[ωB97X-D3(BJ)] gaseous MoS3⁻, doublet, anion of: molybdenum trisulfide: Mo–S distance (center to ligand) = 2.135 Å, S–Mo–S valence angle = 120 deg